Computed values

A (010) slab of lead(II) telluride (about 8 Å thick, with Se for the outermost Te) was studied in rSCAN, where its CBM depth below vacuum equals 4.1 eV. orthorhombic In2TeS2 (space group Imm2, orthorhombic) was studied in PBE, where its mean separation ⟨d⟩ between sulfur and its 2 closest neighbors equals 2.558 Å.